An O atom (bonded to 2 In, 1 Ga and 1 Zn; 3.80 Å from the defect) at interstitial H (charge -1; as H on metal; nearest metals In at 2.1 Å, In at 2.2 Å, In at 2.2 Å, In at 2.9 Å and Zn at 2.9 Å) in a-InGaZnO (In:Ga:Zn = 5:1:6) was studied in r2SCAN (remark: not checked against measurements; a learned potential made the glass; usually not the lowest form at this charge; without the cell's charged background, about 0.2 eV higher per unit of positive charge; with the core hole its sign may differ), where its initial-state O 1s binding-energy shift (relative to its element's mean in the defect-free film) equals 0.01 eV and its initial-state O 1s binding-energy shift (relative to the same atom without the defect) equals -0.05 eV. An O atom (bonded to 1 In, 2 Ga and 1 Zn; 2.80 Å from the defect) at an O vacancy holding two H (charge +2; as one H on metal and a hydroxyl; the missing O was bonded to 1 In, 1 Ga and 2 Zn; nearest metals Ga at 1.9 Å, Zn at 2.1 Å, Zn at 2.5 Å, In at 2.6 Å and Ga at 3.5 Å) in amorphous InGaZnO4 (cooled at 3 K/ps) was studied in r2SCAN (remark: not checked against measurements; a learned potential made the glass; includes a lasting rearrangement of the glass; without the cell's charged background, about 0.2 eV higher per unit of positive charge; with the core hole its sign may differ), where its initial-state O 1s binding-energy shift (relative to its element's mean in the defect-free film) equals 0.41 eV and its initial-state O 1s binding-energy shift (relative to the same atom without the defect) equals 0.07 eV. Within r2SCAN, an O atom (bonded to 3 In and 1 Zn; 3.24 Å from the defect) at an O vacancy holding one H (charge +1; as H on metal; the missing O was bonded to 3 In and 1 Zn; nearest metals Zn at 1.6 Å, In at 2.1 Å, In at 2.6 Å, Zn at 3.0 Å and In at 3.0 Å) in amorphous In-Ga-Zn oxide (In:Ga:Zn = 5:1:3) (remark: not checked against measurements; a learned potential made the glass; without the cell's charged background, about 0.2 eV higher per unit of positive charge; with the core hole its sign may differ) is found to have an initial-state O 1s binding-energy shift (relative to its element's mean in the defect-free film) of -0.20 eV and an initial-state O 1s binding-energy shift (relative to the same atom without the defect) of -0.23 eV. An O atom (bonded to 3 In and 1 Ga; 3.01 Å from the defect) at interstitial H (charge +1; as a hydroxyl; nearest metals Ga at 2.4 Å, In at 2.6 Å, Ga at 2.9 Å, In at 3.0 Å and In at 3.2 Å) in amorphous In-Ga oxide (In:Ga = 1:1) was studied in r2SCAN (remark: not checked against measurements; a learned potential made the glass; without the cell's charged background, about 0.2 eV higher per unit of positive charge; with the core hole its sign may differ), where its initial-state O 1s binding-energy shift (relative to its element's mean in the defect-free film) equals 0.16 eV and its initial-state O 1s binding-energy shift (relative to the same atom without the defect) equals 0.15 eV. An O atom (neighbours Ga at 1.89 Å (which has 4 O), In at 2.11 Å (6 O), Zn at 2.14 Å (4 O), In at 2.25 Å (6 O); 3.95 Å from the defect) at an O vacancy (charge +2; the missing O was bonded to 2 In, 1 Ga and 1 Zn; nearest metals Zn at 2.2 Å, Ga at 2.4 Å, In at 2.4 Å, In at 2.6 Å and Zn at 3.5 Å) in a-InGaZnO (In:Ga:Zn = 2:1:1) was studied in r2SCAN (remark: not checked against measurements; a learned potential made the glass; without the cell's charged background, about 0.2 eV higher per unit of positive charge; with the core hole its sign may differ), where its initial-state O 1s binding-energy shift (relative to its element's mean in the defect-free film) equals 0.49 eV and its initial-state O 1s binding-energy shift (relative to the same atom without the defect) equals 0.70 eV. An O atom (bonded to 2 In and 1 Ga; 3.03 Å from the defect) at an O vacancy holding one H (charge -1; as H on metal; the missing O was bonded to 3 In and 1 Zn; nearest metals In at 1.7 Å, In at 2.0 Å, In at 2.3 Å, In at 3.5 Å and In at 3.9 Å) in a-InGaZnO (In:Ga:Zn = 10:1:1) was studied in r2SCAN (remark: not checked against measurements; a learned potential made the glass; it may ionize in a larger cell; metals trap two of the electrons, and in HSE06 such forms are almost never as stable as charge +1; without the cell's charged background, about 0.2 eV higher per unit of positive charge; with the core hole its sign may differ), where its initial-state O 1s binding-energy shift (relative to its element's mean in the defect-free film) equals 0.03 eV and its initial-state O 1s binding-energy shift (relative to the same atom without the defect) equals 0.16 eV. An O atom (bonded to 2 In and 2 Zn; 3.47 Å from the defect) at an O vacancy holding one H (charge +1; as H on metal; the missing O was bonded to 1 In and 3 Zn; nearest metals Zn at 1.7 Å, In at 2.1 Å, Zn at 2.2 Å, Zn at 2.5 Å and Zn at 3.1 Å) in amorphous In-Zn-O with In:Zn = 1:3 was studied in r2SCAN (remark: not checked against measurements; a learned potential made the glass; without the cell's charged background, about 0.2 eV higher per unit of positive charge; with the core hole its sign may differ), where its initial-state O 1s binding-energy shift (relative to its element's mean in the defect-free film) equals 0.09 eV and its initial-state O 1s binding-energy shift (relative to the same atom without the defect) equals -0.07 eV. Within r2SCAN, an O atom (bonded to 4 In; 2.65 Å from the defect) at interstitial H (charge +1; as a hydroxyl; nearest metals In at 2.5 Å, In at 2.7 Å, In at 2.8 Å, In at 2.8 Å and In at 2.9 Å) in amorphous In-Zn-O with In:Zn = 5:1 (remark: not checked against measurements; a learned potential made the glass; without the cell's charged background, about 0.2 eV higher per unit of positive charge; with the core hole its sign may differ) is found to have an initial-state O 1s binding-energy shift (relative to its element's mean in the defect-free film) of 0.46 eV and an initial-state O 1s binding-energy shift (relative to the same atom without the defect) of 0.07 eV. An O atom (bonded to 2 Ga and 2 Zn; 3.95 Å from the defect) at interstitial H (charge -1; as a hydroxyl; nearest metals Ga at 2.4 Å, Ga at 2.4 Å, Ga at 2.5 Å, Ga at 2.5 Å and Ga at 2.6 Å) in amorphous Ga-Zn oxide (Ga:Zn = 2:1) was studied in r2SCAN (remark: not checked against measurements; a learned potential made the glass; metals trap two of the electrons, and in HSE06 such forms are almost never as stable as charge +1; without the cell's charged background, about 0.2 eV higher per unit of positive charge; with the core hole its sign may differ), where its initial-state O 1s binding-energy shift (relative to its element's mean in the defect-free film) equals 0.06 eV and its initial-state O 1s binding-energy shift (relative to the same atom without the defect) equals -0.64 eV. An O atom (bonded to 4 In; 3.19 Å from the defect) at an O vacancy (charge 0; the missing O was bonded to 3 In and 1 Zn; nearest metals In at 1.2 Å, Zn at 2.1 Å, In at 2.3 Å, In at 3.1 Å and In at 3.2 Å) in amorphous In-Zn-O with In:Zn = 1:2 was studied in r2SCAN (remark: not checked against measurements; a learned potential made the glass; the structure isn't a minimum in HSE06; with the core hole its sign may differ), where its initial-state O 1s binding-energy shift (relative to its element's mean in the defect-free film) equals -0.32 eV and its initial-state O 1s binding-energy shift (relative to the same atom without the defect) equals 0.13 eV. Within r2SCAN, an O atom (bonded to 3 Zn; to 4 Zn without the defect; 3.97 Å from the defect) at an O vacancy holding one H (charge -1; as H on metal; the missing O was bonded to 1 Ga and 3 Zn; nearest metals Zn at 1.5 Å, Zn at 1.6 Å, Zn at 1.8 Å, Zn at 2.0 Å and Zn at 3.3 Å) in amorphous Ga-Zn-O with Ga:Zn = 1:2 (remark: not checked against measurements; a learned potential made the glass; metals trap two of the electrons, and in HSE06 such forms are almost never as stable as charge +1; without the cell's charged background, about 0.2 eV higher per unit of positive charge; with the core hole its sign may differ) is found to have an initial-state O 1s binding-energy shift (relative to its element's mean in the defect-free film) of -0.70 eV and an initial-state O 1s binding-energy shift (relative to the same atom without the defect) of -0.35 eV. Within r2SCAN, an O atom (bonded to 1 In and 2 Ga; 3.90 Å from the defect) at interstitial H (charge +1; as a hydroxyl; nearest metals In at 2.6 Å, In at 2.6 Å, In at 2.7 Å, Ga at 2.8 Å and In at 3.0 Å) in a-InGaZnO (In:Ga:Zn = 4:2:3) (remark: not checked against measurements; a learned potential made the glass; without the cell's charged background, about 0.2 eV higher per unit of positive charge; with the core hole its sign may differ) is found to have an initial-state O 1s binding-energy shift (relative to its element's mean in the defect-free film) of 0.01 eV and an initial-state O 1s binding-energy shift (relative to the same atom without the defect) of 0.11 eV. Within r2SCAN, an O atom (bonded to 1 In, 1 Ga and 1 Zn; 2.55 Å from the defect) at an O vacancy (charge 0; the missing O was bonded to 1 In, 2 Ga and 1 Zn; nearest metals Ga at 1.5 Å, In at 1.9 Å, Zn at 2.0 Å, Ga at 2.4 Å and In at 3.2 Å) in a-InGaZnO (In:Ga:Zn = 2:1:3) (remark: not checked against measurements; a learned potential made the glass; with the core hole its sign may differ) is found to have an initial-state O 1s binding-energy shift (relative to its element's mean in the defect-free film) of -0.12 eV and an initial-state O 1s binding-energy shift (relative to the same atom without the defect) of 0.12 eV. The model's only O atom bonded to two Hf and two Si in the amorphous SiO2 in a stack of orthorhombic HfO2(100) on amorphous SiO2 was studied in PBEsol on HSE06 geometries (remark: atoms' shifts narrowly missed their lab check; one small model of the interface; includes this model's interface dipole), where its initial-state O 1s binding-energy shift (relative to the mean line inside the orthorhombic HfO2) equals 1.44 eV. Within r2SCAN, an O atom (bonded to 3 Ga; 3.67 Å from the defect) at an O vacancy holding one H (charge -1; as H on metal; the missing O was bonded to 3 Ga; nearest metals Ga at 1.8 Å, Ga at 1.9 Å, Ga at 2.4 Å, Ga at 3.3 Å and Ga at 3.6 Å) in a-Ga2O3 (remark: not checked against measurements; a learned potential made the glass; metals trap two of the electrons, and in HSE06 such forms are almost never as stable as charge +1; without the cell's charged background, about 0.2 eV higher per unit of positive charge; with the core hole its sign may differ) is found to have an initial-state O 1s binding-energy shift (relative to its element's mean in the defect-free film) of -0.35 eV and an initial-state O 1s binding-energy shift (relative to the same atom without the defect) of 0.01 eV. An O atom (bonded to 1 In and 3 Zn; 2.95 Å from the defect) at an O vacancy (charge 0; the missing O was bonded to 4 Zn; nearest metals Zn at 1.7 Å, Zn at 1.9 Å, Zn at 1.9 Å, Zn at 3.0 Å and In at 3.4 Å) in a-InGaZnO (In:Ga:Zn = 1:1:4) was studied in r2SCAN (remark: not checked against measurements; a learned potential made the glass; with the core hole its sign may differ), where its initial-state O 1s binding-energy shift (relative to its element's mean in the defect-free film) equals 0.14 eV and its initial-state O 1s binding-energy shift (relative to the same atom without the defect) equals 0.02 eV. Within r2SCAN, an O atom (neighbours In at 2.04 Å (which has 5 O), In at 2.14 Å (5 O), In at 2.18 Å (5 O), In at 2.19 Å (6 O); 3.24 Å from the defect) at an O vacancy holding one H (charge +1; as H on metal; the missing O was bonded to 3 In; nearest metals In at 2.0 Å, In at 2.2 Å, In at 2.5 Å, In at 3.2 Å and In at 3.7 Å) in a-In2O3 (remark: not checked against measurements; a learned potential made the glass; without the cell's charged background, about 0.2 eV higher per unit of positive charge; with the core hole its sign may differ) is found to have an initial-state O 1s binding-energy shift (relative to its element's mean in the defect-free film) of 0.34 eV and an initial-state O 1s binding-energy shift (relative to the same atom without the defect) of 0.20 eV. An O atom (bonded to 3 In and 1 Zn; 3.09 Å from the defect) at an O vacancy holding one H (charge +1; as H on metal; the missing O was bonded to 3 In and 1 Zn; nearest metals Zn at 2.0 Å, In at 2.2 Å, In at 2.2 Å, In at 2.7 Å and Zn at 3.3 Å) in amorphous In-Zn-O with In:Zn = 1:1 was studied in r2SCAN (remark: not checked against measurements; a learned potential made the glass; without the cell's charged background, about 0.2 eV higher per unit of positive charge; with the core hole its sign may differ), where its initial-state O 1s binding-energy shift (relative to its element's mean in the defect-free film) equals 0.19 eV and its initial-state O 1s binding-energy shift (relative to the same atom without the defect) equals -0.12 eV. An O atom (bonded to 3 Ga; to 2 Ga and 1 Zn without the defect; 2.39 Å from the defect) at an O vacancy holding two H (charge 0; as two H on metals; the missing O was bonded to 1 Ga and 3 Zn; nearest metals Ga at 1.8 Å, Zn at 2.0 Å, Zn at 2.2 Å, Zn at 2.2 Å and Ga at 3.0 Å) in a-InGaZnO (In:Ga:Zn = 1:3:2) was studied in r2SCAN (remark: not checked against measurements; a learned potential made the glass; with the core hole its sign may differ), where its initial-state O 1s binding-energy shift (relative to its element's mean in the defect-free film) equals -0.43 eV and its initial-state O 1s binding-energy shift (relative to the same atom without the defect) equals -0.01 eV. Within r2SCAN, an O atom (bonded to 3 Ga; 3.99 Å from the defect) at an O vacancy holding one H (charge -1; as H on metal; the missing O was bonded to 3 Ga; nearest metals Ga at 1.5 Å, Ga at 1.7 Å, Ga at 2.1 Å, Ga at 3.2 Å and Ga at 3.4 Å) in amorphous Ga-Zn-O with Ga:Zn = 5:1 (remark: not checked against measurements; a learned potential made the glass; metals trap two of the electrons, and in HSE06 such forms are almost never as stable as charge +1; without the cell's charged background, about 0.2 eV higher per unit of positive charge; with the core hole its sign may differ) is found to have an initial-state O 1s binding-energy shift (relative to its element's mean in the defect-free film) of -0.58 eV and an initial-state O 1s binding-energy shift (relative to the same atom without the defect) of -0.16 eV. Within r2SCAN, an O atom (bonded to 2 In and 1 Ga; 3.11 Å from the defect) at interstitial H (charge -1; as a hydroxyl; nearest metals Ga at 2.5 Å, In at 2.6 Å, In at 2.9 Å, Ga at 3.0 Å and In at 3.1 Å) in amorphous In-Ga-O with In:Ga = 3:1 (remark: not checked against measurements; a learned potential made the glass; metals trap two of the electrons, and in HSE06 such forms are almost never as stable as charge +1; without the cell's charged background, about 0.2 eV higher per unit of positive charge; with the core hole its sign may differ) is found to have an initial-state O 1s binding-energy shift (relative to its element's mean in the defect-free film) of -0.30 eV and an initial-state O 1s binding-energy shift (relative to the same atom without the defect) of -0.19 eV. An O atom (bonded to 2 In and 2 Zn; 3.49 Å from the defect) at interstitial H (charge -1; as H on metal; nearest metals Zn at 1.7 Å, Zn at 1.8 Å, Ga at 2.2 Å, Zn at 2.9 Å and Zn at 3.1 Å) in a-InGaZnO (In:Ga:Zn = 1:1:2) was studied in r2SCAN (remark: not checked against measurements; a learned potential made the glass; usually not the lowest form at this charge; includes a lasting rearrangement of the glass; without the cell's charged background, about 0.2 eV higher per unit of positive charge; with the core hole its sign may differ), where its initial-state O 1s binding-energy shift (relative to its element's mean in the defect-free film) equals -0.32 eV and its initial-state O 1s binding-energy shift (relative to the same atom without the defect) equals -0.01 eV. Within r2SCAN, an O atom (bonded to 4 Zn; 3.01 Å from the defect) at an O vacancy (charge 0; the missing O was bonded to 4 Zn; nearest metals Zn at 1.5 Å, Zn at 1.7 Å, Zn at 2.0 Å, Zn at 2.1 Å and Zn at 2.8 Å) in amorphous Ga-Zn-O with Ga:Zn = 1:5 (remark: not checked against measurements; a learned potential made the glass; with the core hole its sign may differ) is found to have an initial-state O 1s binding-energy shift (relative to its element's mean in the defect-free film) of -0.22 eV and an initial-state O 1s binding-energy shift (relative to the same atom without the defect) of 0.14 eV. Within r2SCAN, an O atom (bonded to 1 Ga and 3 Zn; to 1 Ga and 2 Zn without the defect; 3.40 Å from the defect) at interstitial H (charge -1; as a hydroxyl; nearest metals Zn at 2.5 Å, Ga at 2.6 Å, Zn at 2.6 Å, Zn at 2.6 Å and Zn at 2.6 Å) in amorphous Ga-Zn-O with Ga:Zn = 1:1 (remark: not checked against measurements; a learned potential made the glass; it may ionize in a larger cell; metals trap two of the electrons, and in HSE06 such forms are almost never as stable as charge +1; includes a lasting rearrangement of the glass; without the cell's charged background, about 0.2 eV higher per unit of positive charge; with the core hole its sign may differ) is found to have an initial-state O 1s binding-energy shift (relative to its element's mean in the defect-free film) of -0.25 eV and an initial-state O 1s binding-energy shift (relative to the same atom without the defect) of 0.17 eV. Within r2SCAN, an O atom (bonded to 2 In and 1 Ga; 3.88 Å from the defect) at interstitial H (charge -1; as H on metal; nearest metals Zn at 1.8 Å, In at 1.8 Å, Ga at 2.5 Å, Ga at 3.1 Å and In at 3.2 Å) in a-InGaZnO (In:Ga:Zn = 2:2:1) (remark: not checked against measurements; a learned potential made the glass; usually not the lowest form at this charge; without the cell's charged background, about 0.2 eV higher per unit of positive charge; with the core hole its sign may differ) is found to have an initial-state O 1s binding-energy shift (relative to its element's mean in the defect-free film) of -0.18 eV and an initial-state O 1s binding-energy shift (relative to the same atom without the defect) of -0.04 eV. Within r2SCAN, an O atom (bonded to 1 In and 2 Zn; 3.89 Å from the defect) at interstitial H (charge -1; as a hydroxyl; nearest metals Zn at 2.5 Å, Ga at 2.6 Å, Zn at 2.6 Å, Zn at 2.6 Å and In at 2.7 Å) in a-InGaZnO (In:Ga:Zn = 3:1:2) (remark: not checked against measurements; a learned potential made the glass; it may ionize in a larger cell; metals trap two of the electrons, and in HSE06 such forms are almost never as stable as charge +1; includes a lasting rearrangement of the glass; without the cell's charged background, about 0.2 eV higher per unit of positive charge; with the core hole its sign may differ) is found to have an initial-state O 1s binding-energy shift (relative to its element's mean in the defect-free film) of -0.61 eV and an initial-state O 1s binding-energy shift (relative to the same atom without the defect) of 0.04 eV. Within r2SCAN, an O atom (bonded to 2 In and 2 Zn; 3.31 Å from the defect) at an O vacancy (charge +2; the missing O was bonded to 2 In and 1 Zn; nearest metals In at 2.1 Å, In at 2.4 Å, Zn at 2.7 Å, Ga at 3.1 Å and Zn at 3.4 Å) in a-InGaZnO (In:Ga:Zn = 2:1:2) (remark: not checked against measurements; a learned potential made the glass; without the cell's charged background, about 0.2 eV higher per unit of positive charge; with the core hole its sign may differ) is found to have an initial-state O 1s binding-energy shift (relative to its element's mean in the defect-free film) of 0.48 eV and an initial-state O 1s binding-energy shift (relative to the same atom without the defect) of 0.14 eV. Within r2SCAN, an O atom (bonded to 3 Ga; 3.37 Å from the defect) at interstitial H (charge +1; as a hydroxyl; nearest metals Ga at 2.3 Å, Ga at 2.6 Å, Ga at 2.6 Å, Ga at 2.7 Å and Ga at 2.9 Å) in amorphous In-Ga-O with In:Ga = 1:5 (remark: not checked against measurements; a learned potential made the glass; without the cell's charged background, about 0.2 eV higher per unit of positive charge; with the core hole its sign may differ) is found to have an initial-state O 1s binding-energy shift (relative to its element's mean in the defect-free film) of -0.29 eV and an initial-state O 1s binding-energy shift (relative to the same atom without the defect) of 0.00 eV. Within r2SCAN, an O atom (bonded to 1 In and 2 Zn; 3.04 Å from the defect) at interstitial H (charge -1; as H on metal; nearest metals Zn at 1.7 Å, In at 2.0 Å, Zn at 2.7 Å, In at 2.8 Å and In at 3.2 Å) in amorphous In-Zn-O with In:Zn = 2:1 (remark: not checked against measurements; a learned potential made the glass; usually not the lowest form at this charge; without the cell's charged background, about 0.2 eV higher per unit of positive charge; with the core hole its sign may differ) is found to have an initial-state O 1s binding-energy shift (relative to its element's mean in the defect-free film) of -0.47 eV and an initial-state O 1s binding-energy shift (relative to the same atom without the defect) of 0.10 eV. An O atom (bonded to 1 In and 3 Zn; 3.98 Å from the defect) at interstitial H (charge -1; as a hydroxyl; nearest metals Zn at 2.4 Å, Zn at 2.4 Å, Zn at 2.6 Å, Zn at 2.8 Å and Zn at 2.9 Å) in amorphous In-Zn-O with In:Zn = 1:5 was studied in r2SCAN (remark: not checked against measurements; a learned potential made the glass; it may ionize in a larger cell; metals trap two of the electrons, and in HSE06 such forms are almost never as stable as charge +1; includes a lasting rearrangement of the glass; without the cell's charged background, about 0.2 eV higher per unit of positive charge; with the core hole its sign may differ), where its initial-state O 1s binding-energy shift (relative to its element's mean in the defect-free film) equals -0.32 eV and its initial-state O 1s binding-energy shift (relative to the same atom without the defect) equals -0.09 eV. Within r2SCAN, an O atom (bonded to 2 In, 1 Ga and 1 Zn; 3.77 Å from the defect) at an O vacancy holding one H (charge +1; as H on metal; the missing O was bonded to 2 In and 2 Ga; nearest metals Ga at 2.1 Å, In at 2.2 Å, In at 2.2 Å, Ga at 2.4 Å and In at 3.5 Å) in a-InGaZnO (In:Ga:Zn = 3:2:1) (remark: not checked against measurements; a learned potential made the glass; without the cell's charged background, about 0.2 eV higher per unit of positive charge; with the core hole its sign may differ) is found to have an initial-state O 1s binding-energy shift (relative to its element's mean in the defect-free film) of -0.28 eV and an initial-state O 1s binding-energy shift (relative to the same atom without the defect) of 0.00 eV.